Calculated properties

When RbBaMn₄As₄ (001) (space group P4/mmm) is calculated with DFT (r2SCAN), the surface energy is 0.30 J/m2.